silicon (001) (clean, 2x1 reconstruction), band of the rock of CH3 bonded to Ge (mixed with the scissor of GeH2 bonded to C and Si; the lower in wavenumber of 2 such; one mode per cell) at the reacting site after the step GeH3CH3(g) → GeH2CH3* + H* (at the two atoms of one dimer (bare Si and bare Si)), supercell cross-section 2.4 nm² by PBEsol (remark: not checked against measurements; the product may have lower forms; rough, from few k-points) → IR intensity per cell summed over both in-plane directions 140 km/mol
(101)-oriented alpha-cristobalite SiO$_{2}$ with 4.9 Q3 Si-OH surface sites per nm², band of the bend of OH bonded to Si (mixed with the Si-O stretch of OH bonded to Si; motion of the slab's own bonds; the higher in wavenumber of 2 such; 4 modes per cell) at the reacting site before the step O-SiMe3* + WF6 → O-WF5* + SiMe3F (earlier: SiMe3(NMe2) binds at O-H and loses NMe2 as HNMe2), supercell cross-section 1.6 nm² by PBEsol (remark: not checked against measurements; rough, from few k-points) → IR intensity per cell summed over both in-plane directions 340 km/mol
hydroxylated monoclinic HfO$_{2}$($\bar{1}$11) slab carrying 2.3 bridging and 2.3 terminal OH groups per square nanometer, band of the bend of OH bonded to Hf (one mode per cell) at the reacting site before the step O-H* + GaEt3 → O-GaEt2* + C2H6, supercell cross-section 1.3 nm² by PBEsol (remark: not checked against measurements) → IR intensity per cell from the dynamic dipole normal to the surface 18 km/mol
β-Si3N4(0001) with 6.0 NH2 and 6.0 NH per nm², band of the skeletal bend at CH bonded to two C and Ru (mixed with the skeletal bend at Ru bonded to six C and N; skeletal bend at C bonded to O and Ru; the lower in wavenumber of 2 such; 2 modes per cell) at the reacting site after the step Ru(chd)(CO)3 → Ru(chd)(CO)2* + CO (chd = 1,3-cyclohexadiene), 1.5 nm² cell by rev-vdW-DF2 (remark: not checked against measurements; the product may have lower forms) → IR intensity per cell from the dynamic dipole normal to the surface 8.3 km/mol
amorphous InGaZnO$_{4}$ surface with 6.9 OH groups per nm², band of the bend of OH bonded to Ga and In (mixed with the bend of NH bonded to C and Si; the lower in wavenumber of 2 such; one mode per cell) at the reacting site before the step O-SiH2(NHtBu)* + H2O → O-SiH2(OH)* + tBuNH2 (earlier: SiH2(NHtBu)2 binds at O-H and loses NHtBu as tBuNH2), supercell cross-section 1.2 nm² by rev-vdW-DF2 (remark: not checked against measurements; one small patch, and a learned potential made the glass) → IR intensity per cell from the dynamic dipole normal to the surface 31 km/mol
hydroxylated α-Al$_{2}$O$_{3}$(0001) (15.3 bridging OH/nm²), band of the Al-O stretch of OH bonded to two Al and Ru (2 modes per cell) at the reacting site after the step O-H* + Ru(EtCp)2 → O-Ru(EtCp)* + EtCpH, supercell cross-section 1.4 nm² by PBEsol (remark: not checked against measurements; the product may have lower forms; less sure, as it couples to atoms that were held) → IR intensity per cell from the dynamic dipole normal to the surface 53 km/mol
bare tungsten (110) substrate, band of the wag of CH2 bonded to C and Ru (2 modes per cell) at the reacting site after the step Ru(dmbd)(CO)3 → Ru(dmbd)(CO)2* + CO* (dmbd = 2,3-dimethylbutadiene), supercell cross-section 1.1 nm² by r2SCAN+rVV10 (remark: not checked against measurements; the product may have lower forms) → IR intensity per cell from the dynamic dipole normal to the surface 0.1 km/mol
bare Ru(0001), band of the symmetric C-H stretch of CH3 bonded to C (2 modes per cell) at the reacting site after the step ZnEt2 → ZnEt* + Et*, 1.0 nm² cell by r2SCAN+rVV10 (remark: not checked against measurements; the product may have lower forms) → IR intensity per cell from the dynamic dipole normal to the surface 13 km/mol
2×1-reconstructed (100) face of germanium with each row consisting of identically oriented OH–Ge–Ge–H dimers, band of the Ge-H stretch of GeH bonded to three Ge (one mode per cell) at the reacting site after the step O-H* + Hf(NMe2)4 → O-Hf(NMe2)3* + HNMe2, supercell cross-section 1.3 nm² by PBEsol (remark: not checked against measurements; another conformer than in r2SCAN+rVV10; the product may have lower forms) → IR intensity per cell from the dynamic dipole normal to the surface 10 km/mol
bare iridium (111) substrate, band of the Si-H stretch of SiH bonded to Cl and two Ir (one mode per cell) at the reacting site before the step SiH2Cl* → SiH2* + Cl* (earlier: SiH2Cl2 dissociates at its bond to Cl), supercell cross-section 1.0 nm² by PBEsol (remark: not checked against measurements; one H had left the Si atom beforehand, which the equation doesn't show) → IR intensity per cell from the dynamic dipole normal to the surface 15 km/mol
bare molybdenum (110) substrate, band of the antisymmetric deformation of CH3 bonded to Pt (mixed with the antisymmetric deformation of CH3 bonded to two Mo and Pt; 2 modes per cell) at the reacting site after the step Pt(MeCp)Me3 → Pt(MeCp)Me2* + Me*, supercell cross-section 1.1 nm² by r2SCAN+rVV10 (remark: not checked against measurements; other bonds also changed, which the equation doesn't show; the product may have lower forms) → IR intensity per cell from the dynamic dipole normal to the surface 0.2 km/mol
hydrogen-terminated Si-face 4H-SiC(0001) surface (one H on each surface Si), band of the antisymmetric Hf-N stretch of N bonded to two C and Hf (mixed with the rock of CH3 bonded to N; symmetric N-C stretch of CH3 bonded to N; 2 modes per cell) at the reacting site after the step Si-H* + Hf(NMe2)4 → Si-Hf(NMe2)3* + HNMe2, supercell cross-section 1.0 nm² by PBEsol (remark: not checked against measurements; the product may have lower forms) → IR intensity per cell from the dynamic dipole normal to the surface 0.2 km/mol